{"formula": "tantalum nickel telluride TaNi2Te3", "sg": "P2_1/m", "case": "r2SCAN-relaxed structure, b < a < c", "xc": "HSE06 + Boltzmann transport with a constant mean free path", "remark": "not checked against measurements; without dispersion, so weakly bound layers or chains may lie too far apart", "orbital MR (B ⊥ I, Bλ = 100 T nm, three-axis average) [%]": 2.9, "orbital MR (B ⊥ I, Bλ = 1000 T nm, three-axis average) [%]": 72, "orbital Δρ_∥/ρ_0 averaged over three axes at Bℓ = 100 T·nm [%]": 2.8, "orbital Δρ_∥/ρ_0 averaged over three axes at Bℓ = 1000 T·nm [%]": 61}
{"formula": "stannite-type Cu2ZnGeTe4", "case": "structure optimized with r2SCAN", "xc": "r2SCAN with spin–orbit coupling + Boltzmann transport with a constant mean free path", "remark": "not checked against measurements; without dispersion, so weakly bound layers or chains may lie too far apart; its Fermi surface is small, so slight doping could change this greatly; it has a gap, or nearly one, in some functional, so may be no metal", "orbital MR (B ⊥ I, Bλ = 100 T nm, three-axis average) [%]": 3.1, "orbital MR (B ⊥ I, Bλ = 1000 T nm, three-axis average) [%]": 180, "orbital Δρ_∥/ρ_0 averaged over three axes at Bℓ = 100 T·nm [%]": 0.21, "orbital Δρ_∥/ρ_0 averaged over three axes at Bℓ = 1000 T·nm [%]": 1.8}
{"formula": "Ba2Bi intermetallic", "sg": "I4/mmm", "case": "structure optimized with r2SCAN", "xc": "PBEsol + Boltzmann transport with a constant mean free path", "remark": "not checked against measurements; without dispersion, so weakly bound layers or chains may lie too far apart", "orbital MR (B ⊥ I, Bλ = 100 T nm, three-axis average) [%]": 4.1, "orbital MR (B ⊥ I, Bλ = 1000 T nm, three-axis average) [%]": 100, "orbital Δρ_∥/ρ_0 averaged over three axes at Bℓ = 100 T·nm [%]": 2.4, "orbital Δρ_∥/ρ_0 averaged over three axes at Bℓ = 1000 T·nm [%]": 32}
{"formula": "Sr2Bi3 intermetallic", "sg": "Pnna", "case": "r2SCAN-optimized geometry, lattice parameters a > b > c", "xc": "LAK + Boltzmann transport with a constant mean free path", "remark": "not checked against measurements; without dispersion, so weakly bound layers or chains may lie too far apart", "orbital MR (B ⊥ I, Bλ = 100 T nm, three-axis average) [%]": 3.6, "orbital MR (B ⊥ I, Bλ = 1000 T nm, three-axis average) [%]": 140, "orbital Δρ_∥/ρ_0 averaged over three axes at Bℓ = 100 T·nm [%]": 1.1, "orbital Δρ_∥/ρ_0 averaged over three axes at Bℓ = 1000 T·nm [%]": 9.5}
{"formula": "niobium ruthenium boride Nb3Ru5B2", "sg": "P4/mbm", "case": "structure optimized with r2SCAN", "xc": "PBEsol + Boltzmann transport with a constant mean free path", "remark": "not checked against measurements", "orbital MR (B ⊥ I, Bλ = 100 T nm, three-axis average) [%]": 0.57, "orbital MR (B ⊥ I, Bλ = 1000 T nm, three-axis average) [%]": 30, "orbital Δρ_∥/ρ_0 averaged over three axes at Bℓ = 100 T·nm [%]": 0.36, "orbital Δρ_∥/ρ_0 averaged over three axes at Bℓ = 1000 T·nm [%]": 15}
{"formula": "HP-LaPtSn", "case": "structure optimized with r2SCAN", "xc": "HSE06 + Boltzmann transport with a constant mean free path", "remark": "not checked against measurements", "orbital MR (B ⊥ I, Bλ = 100 T nm, three-axis average) [%]": 1.0, "orbital MR (B ⊥ I, Bλ = 1000 T nm, three-axis average) [%]": 49, "orbital Δρ_∥/ρ_0 averaged over three axes at Bℓ = 100 T·nm [%]": 0.30, "orbital Δρ_∥/ρ_0 averaged over three axes at Bℓ = 1000 T·nm [%]": 8.9}
{"formula": "Ta3B2", "sg": "P4/mbm", "case": "r2SCAN structure", "xc": "HSE06 + Boltzmann transport with a constant mean free path", "remark": "not checked against measurements", "orbital MR (B ⊥ I, Bλ = 100 T nm, three-axis average) [%]": 1.6, "orbital MR (B ⊥ I, Bλ = 1000 T nm, three-axis average) [%]": 36, "orbital Δρ_∥/ρ_0 averaged over three axes at Bℓ = 100 T·nm [%]": 0.49, "orbital Δρ_∥/ρ_0 averaged over three axes at Bℓ = 1000 T·nm [%]": 6.8}
{"formula": "B2 YAu", "sg": "Pm-3m", "case": "structure optimized with r2SCAN", "xc": "PBEsol + Boltzmann transport with a constant mean free path", "remark": "not checked against measurements", "orbital MR (B ⊥ I, Bλ = 100 T nm, three-axis average) [%]": 0.60, "orbital MR (B ⊥ I, Bλ = 1000 T nm, three-axis average) [%]": 20, "orbital Δρ_∥/ρ_0 averaged over three axes at Bℓ = 100 T·nm [%]": 0.21, "orbital Δρ_∥/ρ_0 averaged over three axes at Bℓ = 1000 T·nm [%]": 4.7}
{"formula": "Hf2Ag intermetallic", "sg": "I4/mmm", "case": "structure optimized with r2SCAN", "xc": "r2SCAN + Boltzmann transport with a constant mean free path", "remark": "not checked against measurements", "orbital MR (B ⊥ I, Bλ = 100 T nm, three-axis average) [%]": 0.48, "orbital MR (B ⊥ I, Bλ = 1000 T nm, three-axis average) [%]": 22, "orbital Δρ_∥/ρ_0 averaged over three axes at Bℓ = 100 T·nm [%]": 0.46, "orbital Δρ_∥/ρ_0 averaged over three axes at Bℓ = 1000 T·nm [%]": 16}
{"formula": "nickel zinc germanide Ni2Zn3Ge", "sg": "Fd-3m", "case": "structure optimized with r2SCAN", "xc": "r2SCAN with spin–orbit coupling + Boltzmann transport with a constant mean free path", "remark": "not checked against measurements", "orbital MR (B ⊥ I, Bλ = 100 T nm, three-axis average) [%]": 3.7, "orbital MR (B ⊥ I, Bλ = 1000 T nm, three-axis average) [%]": 56, "orbital Δρ_∥/ρ_0 averaged over three axes at Bℓ = 100 T·nm [%]": 2.4, "orbital Δρ_∥/ρ_0 averaged over three axes at Bℓ = 1000 T·nm [%]": 36}
{"formula": "hafnium ruthenium silicide HfRuSi", "sg": "P-62m", "case": "structure optimized with r2SCAN", "xc": "r2SCAN + Boltzmann transport with a constant mean free path", "remark": "not checked against measurements", "orbital MR (B ⊥ I, Bλ = 100 T nm, three-axis average) [%]": 1.8, "orbital MR (B ⊥ I, Bλ = 1000 T nm, three-axis average) [%]": 59, "orbital Δρ_∥/ρ_0 averaged over three axes at Bℓ = 100 T·nm [%]": 0.71, "orbital Δρ_∥/ρ_0 averaged over three axes at Bℓ = 1000 T·nm [%]": 13}
{"formula": "ZrPdGe", "sg": "Pnma", "case": "r2SCAN structure, axes b < a < c", "xc": "LAK + Boltzmann transport with a constant mean free path", "remark": "not checked against measurements; its Fermi surface is small, so slight doping could change this greatly", "orbital MR (B ⊥ I, Bλ = 100 T nm, three-axis average) [%]": 5.5, "orbital MR (B ⊥ I, Bλ = 1000 T nm, three-axis average) [%]": 180, "orbital Δρ_∥/ρ_0 averaged over three axes at Bℓ = 100 T·nm [%]": 0.90, "orbital Δρ_∥/ρ_0 averaged over three axes at Bℓ = 1000 T·nm [%]": 15}
{"formula": "Lu2Pd2In intermetallic", "sg": "P4/mbm", "case": "structure optimized with r2SCAN", "xc": "PBEsol + Boltzmann transport with a constant mean free path", "remark": "not checked against measurements", "orbital MR (B ⊥ I, Bλ = 100 T nm, three-axis average) [%]": 3.6, "orbital MR (B ⊥ I, Bλ = 1000 T nm, three-axis average) [%]": 72, "orbital Δρ_∥/ρ_0 averaged over three axes at Bℓ = 100 T·nm [%]": 0.91, "orbital Δρ_∥/ρ_0 averaged over three axes at Bℓ = 1000 T·nm [%]": 9.7}
{"formula": "Heusler LuPd2In", "sg": "Fm-3m", "case": "structure optimized with r2SCAN", "xc": "PBEsol + Boltzmann transport with a constant mean free path", "remark": "not checked against measurements", "orbital MR (B ⊥ I, Bλ = 100 T nm, three-axis average) [%]": 1.1, "orbital MR (B ⊥ I, Bλ = 1000 T nm, three-axis average) [%]": 32, "orbital Δρ_∥/ρ_0 averaged over three axes at Bℓ = 100 T·nm [%]": 0.40, "orbital Δρ_∥/ρ_0 averaged over three axes at Bℓ = 1000 T·nm [%]": 10}
{"formula": "zirconium silicide Zr2Si", "sg": "I4/mcm", "case": "structure optimized with r2SCAN", "xc": "HSE06 + Boltzmann transport with a constant mean free path", "remark": "not checked against measurements", "orbital MR (B ⊥ I, Bλ = 100 T nm, three-axis average) [%]": 2.3, "orbital MR (B ⊥ I, Bλ = 1000 T nm, three-axis average) [%]": 68, "orbital Δρ_∥/ρ_0 averaged over three axes at Bℓ = 100 T·nm [%]": 0.84, "orbital Δρ_∥/ρ_0 averaged over three axes at Bℓ = 1000 T·nm [%]": 15}
{"formula": "ScPdSn intermetallic", "sg": "P-62c", "case": "structure optimized with r2SCAN", "xc": "LAK + Boltzmann transport with a constant mean free path", "remark": "not checked against measurements", "orbital MR (B ⊥ I, Bλ = 100 T nm, three-axis average) [%]": 2.7, "orbital MR (B ⊥ I, Bλ = 1000 T nm, three-axis average) [%]": 63, "orbital Δρ_∥/ρ_0 averaged over three axes at Bℓ = 100 T·nm [%]": 0.80, "orbital Δρ_∥/ρ_0 averaged over three axes at Bℓ = 1000 T·nm [%]": 16}
{"formula": "Cu3Au-type Mg3In", "case": "structure optimized with r2SCAN", "xc": "PBEsol + Boltzmann transport with a constant mean free path", "remark": "not checked against measurements", "orbital MR (B ⊥ I, Bλ = 100 T nm, three-axis average) [%]": 2.4, "orbital MR (B ⊥ I, Bλ = 1000 T nm, three-axis average) [%]": 49, "orbital Δρ_∥/ρ_0 averaged over three axes at Bℓ = 100 T·nm [%]": 1.7, "orbital Δρ_∥/ρ_0 averaged over three axes at Bℓ = 1000 T·nm [%]": 29}
{"formula": "yttrium rhodium silicide Y2RhSi3", "sg": "P6_3/mmc", "case": "structure optimized with r2SCAN", "xc": "LAK + Boltzmann transport with a constant mean free path", "remark": "not checked against measurements", "orbital MR (B ⊥ I, Bλ = 100 T nm, three-axis average) [%]": 4.6, "orbital MR (B ⊥ I, Bλ = 1000 T nm, three-axis average) [%]": 100, "orbital Δρ_∥/ρ_0 averaged over three axes at Bℓ = 100 T·nm [%]": 2.0, "orbital Δρ_∥/ρ_0 averaged over three axes at Bℓ = 1000 T·nm [%]": 23}
{"formula": "magnesium iridium gallium boride Mg2Ir5GaB2", "sg": "P4/mbm", "case": "structure optimized with r2SCAN", "xc": "PBEsol + Boltzmann transport with a constant mean free path", "remark": "not checked against measurements", "orbital MR (B ⊥ I, Bλ = 100 T nm, three-axis average) [%]": 4.2, "orbital MR (B ⊥ I, Bλ = 1000 T nm, three-axis average) [%]": 92, "orbital Δρ_∥/ρ_0 averaged over three axes at Bℓ = 100 T·nm [%]": 2.3, "orbital Δρ_∥/ρ_0 averaged over three axes at Bℓ = 1000 T·nm [%]": 45}
{"formula": "ScCd3 intermetallic", "sg": "P6_3/mmc", "case": "structure optimized with r2SCAN", "xc": "r2SCAN + Boltzmann transport with a constant mean free path", "remark": "not checked against measurements", "orbital MR (B ⊥ I, Bλ = 100 T nm, three-axis average) [%]": 1.7, "orbital MR (B ⊥ I, Bλ = 1000 T nm, three-axis average) [%]": 57, "orbital Δρ_∥/ρ_0 averaged over three axes at Bℓ = 100 T·nm [%]": 0.57, "orbital Δρ_∥/ρ_0 averaged over three axes at Bℓ = 1000 T·nm [%]": 14}
{"formula": "Ni3Sn-type LaAl3", "case": "structure optimized with r2SCAN", "xc": "PBEsol + Boltzmann transport with a constant mean free path", "remark": "not checked against measurements", "orbital MR (B ⊥ I, Bλ = 100 T nm, three-axis average) [%]": 3.3, "orbital MR (B ⊥ I, Bλ = 1000 T nm, three-axis average) [%]": 72, "orbital Δρ_∥/ρ_0 averaged over three axes at Bℓ = 100 T·nm [%]": 1.4, "orbital Δρ_∥/ρ_0 averaged over three axes at Bℓ = 1000 T·nm [%]": 28}
{"formula": "niobium antimonide Nb5Sb4", "sg": "I4/m", "case": "structure optimized with r2SCAN", "xc": "HSE06 + Boltzmann transport with a constant mean free path", "remark": "not checked against measurements", "orbital MR (B ⊥ I, Bλ = 100 T nm, three-axis average) [%]": 3.7, "orbital MR (B ⊥ I, Bλ = 1000 T nm, three-axis average) [%]": 93, "orbital Δρ_∥/ρ_0 averaged over three axes at Bℓ = 100 T·nm [%]": 3.0, "orbital Δρ_∥/ρ_0 averaged over three axes at Bℓ = 1000 T·nm [%]": 58}
{"formula": "Ta5Sb4", "sg": "I4/m", "case": "r2SCAN structure", "xc": "PBEsol + Boltzmann transport with a constant mean free path", "remark": "not checked against measurements", "orbital MR (B ⊥ I, Bλ = 100 T nm, three-axis average) [%]": 2.9, "orbital MR (B ⊥ I, Bλ = 1000 T nm, three-axis average) [%]": 82, "orbital Δρ_∥/ρ_0 averaged over three axes at Bℓ = 100 T·nm [%]": 2.3, "orbital Δρ_∥/ρ_0 averaged over three axes at Bℓ = 1000 T·nm [%]": 54}
{"formula": "NiAs-type RhBi", "case": "structure optimized with r2SCAN", "xc": "PBEsol + Boltzmann transport with a constant mean free path", "remark": "not checked against measurements; the lattice has imaginary phonons at 295 K in one or more functionals", "orbital MR (B ⊥ I, Bλ = 100 T nm, three-axis average) [%]": 1.1, "orbital MR (B ⊥ I, Bλ = 1000 T nm, three-axis average) [%]": 27, "orbital Δρ_∥/ρ_0 averaged over three axes at Bℓ = 100 T·nm [%]": 0.90, "orbital Δρ_∥/ρ_0 averaged over three axes at Bℓ = 1000 T·nm [%]": 14}
{"formula": "osmium germanide OsGe2", "sg": "C2/m", "case": "r2SCAN-relaxed structure, b < c < a", "xc": "LAK + Boltzmann transport with a constant mean free path", "remark": "not checked against measurements; its Fermi surface is small, so slight doping could change this greatly; it has a gap, or nearly one, in some functional, so may be no metal", "orbital MR (B ⊥ I, Bλ = 100 T nm, three-axis average) [%]": 3.4, "orbital MR (B ⊥ I, Bλ = 1000 T nm, three-axis average) [%]": 150, "orbital Δρ_∥/ρ_0 averaged over three axes at Bℓ = 100 T·nm [%]": 0.89, "orbital Δρ_∥/ρ_0 averaged over three axes at Bℓ = 1000 T·nm [%]": 15}
{"formula": "ScAu2In intermetallic", "sg": "Fm-3m", "case": "structure optimized with r2SCAN", "xc": "r2SCAN + Boltzmann transport with a constant mean free path", "remark": "not checked against measurements", "orbital MR (B ⊥ I, Bλ = 100 T nm, three-axis average) [%]": 1.4, "orbital MR (B ⊥ I, Bλ = 1000 T nm, three-axis average) [%]": 43, "orbital Δρ_∥/ρ_0 averaged over three axes at Bℓ = 100 T·nm [%]": 1.0, "orbital Δρ_∥/ρ_0 averaged over three axes at Bℓ = 1000 T·nm [%]": 14}
{"formula": "yttrium nickel carbide YNiC2", "sg": "Amm2", "case": "relaxed using the r2SCAN functional, a the shortest axis and c the longest", "xc": "r2SCAN + Boltzmann transport with a constant mean free path", "remark": "not checked against measurements; the lattice has imaginary phonons at 295 K in one or more functionals", "orbital MR (B ⊥ I, Bλ = 100 T nm, three-axis average) [%]": 0.48, "orbital MR (B ⊥ I, Bλ = 1000 T nm, three-axis average) [%]": 22, "orbital Δρ_∥/ρ_0 averaged over three axes at Bℓ = 100 T·nm [%]": 0.19, "orbital Δρ_∥/ρ_0 averaged over three axes at Bℓ = 1000 T·nm [%]": 11}
{"formula": "C15 YIr2", "case": "structure optimized with r2SCAN", "xc": "LAK + Boltzmann transport with a constant mean free path", "remark": "not checked against measurements", "orbital MR (B ⊥ I, Bλ = 100 T nm, three-axis average) [%]": 4.5, "orbital MR (B ⊥ I, Bλ = 1000 T nm, three-axis average) [%]": 95, "orbital Δρ_∥/ρ_0 averaged over three axes at Bℓ = 100 T·nm [%]": 1.3, "orbital Δρ_∥/ρ_0 averaged over three axes at Bℓ = 1000 T·nm [%]": 19}
{"formula": "YPt2Si2", "sg": "I4/mmm", "case": "r2SCAN structure", "xc": "r2SCAN + Boltzmann transport with a constant mean free path", "remark": "not checked against measurements", "orbital MR (B ⊥ I, Bλ = 100 T nm, three-axis average) [%]": 0.87, "orbital MR (B ⊥ I, Bλ = 1000 T nm, three-axis average) [%]": 31, "orbital Δρ_∥/ρ_0 averaged over three axes at Bℓ = 100 T·nm [%]": 0.31, "orbital Δρ_∥/ρ_0 averaged over three axes at Bℓ = 1000 T·nm [%]": 10}
{"formula": "La3Al11 intermetallic", "sg": "Immm", "case": "relaxed using the r2SCAN functional, a the shortest axis and c the longest", "xc": "LAK + Boltzmann transport with a constant mean free path", "remark": "not checked against measurements", "orbital MR (B ⊥ I, Bλ = 100 T nm, three-axis average) [%]": 6.7, "orbital MR (B ⊥ I, Bλ = 1000 T nm, three-axis average) [%]": 110, "orbital Δρ_∥/ρ_0 averaged over three axes at Bℓ = 100 T·nm [%]": 3.7, "orbital Δρ_∥/ρ_0 averaged over three axes at Bℓ = 1000 T·nm [%]": 39}
{"formula": "lithium nickel phosphide Li2Ni12P7", "sg": "P-6", "case": "structure optimized with r2SCAN", "xc": "PBEsol + Boltzmann transport with a constant mean free path", "remark": "not checked against measurements", "orbital MR (B ⊥ I, Bλ = 100 T nm, three-axis average) [%]": 2.3, "orbital MR (B ⊥ I, Bλ = 1000 T nm, three-axis average) [%]": 67, "orbital Δρ_∥/ρ_0 averaged over three axes at Bℓ = 100 T·nm [%]": 1.1, "orbital Δρ_∥/ρ_0 averaged over three axes at Bℓ = 1000 T·nm [%]": 24}
{"formula": "lanthanum palladium phosphide LaPdP", "sg": "P6_3/mmc", "case": "structure optimized with r2SCAN", "xc": "r2SCAN with spin–orbit coupling + Boltzmann transport with a constant mean free path", "remark": "not checked against measurements", "orbital MR (B ⊥ I, Bλ = 100 T nm, three-axis average) [%]": 0.96, "orbital MR (B ⊥ I, Bλ = 1000 T nm, three-axis average) [%]": 74, "orbital Δρ_∥/ρ_0 averaged over three axes at Bℓ = 100 T·nm [%]": 0.027, "orbital Δρ_∥/ρ_0 averaged over three axes at Bℓ = 1000 T·nm [%]": 0.88}